the reaction (CH3)2NNH2* → CH3N(CH2)NH2* + H* on Ru(0001) precovered with 2.9 tmm per nm², 1.02 nm² cell, tmm: trimethylenemethane; harmonic transition-state theory on optB88-vdW//rev-vdW-DF2 (remark: the same calculation in rev-vdW-DF2 missed its lab check on clean surfaces' barriers; the barrier may be too high, as the path starts above the reactants' lowest state; may be too fast, as any rise to the separated fragments isn't counted); log10 k_fwd (s⁻¹) at 200 °C 0.7; log10 k_fwd (s⁻¹) at 300 °C 2.7; log10 k_fwd (s⁻¹) at 400 °C 4.2; log10 of the unblocked reaction probability per gas-surface encounter at 300 °C (no blocking by the layer) -10.8
*Rh(CH2CHCHCH2) + *O → *Rh(CH2CHCHCH) + *OH on Rh(100); harmonic transition-state theory on RPBE//rev-vdW-DF2; log10 of the forward rate constant in s⁻¹ at 200 °C, per site at unit coverages 0.3; log10 of the forward rate constant in s⁻¹ at 300 °C, per site at unit coverages 2.4; log10 of the forward rate constant in s⁻¹ at 400 °C, per site at unit coverages 3.9; log10 of the reverse reaction rate per site in s⁻¹ at unit coverages and 300 °C 2.0
transformation of surface-bound Cp into surface-bound CHCHCHCHCH on Ir(100); harmonic transition-state theory on rev-vdW-DF2 (remark: this method missed its lab check on barriers); log10 k_fwd (s⁻¹) at 200 °C 3.0; log10 k_fwd (s⁻¹) at 300 °C 4.7; log10 k_fwd (s⁻¹) at 400 °C 5.9; decadic logarithm of the backward rate coefficient in s⁻¹ at 300 °C 7.6